{"formula": "MgZn2Al3", "sg": "Immm", "xc": "r²SCAN", "smallest zinc–zinc separation d_min [Å]": 2.43, "NN Zn–Al separation [Å]": 2.49, "NN Mg–Zn separation [Å]": 2.86}
{"formula": "Ba3NiOs2O9", "sg": "P-3m1", "xc": "r2SCAN+U", "NN Os–O separation [Å]": 1.93, "NN Ni–O separation [Å]": 2.10, "NN Ba–O separation [Å]": 2.82}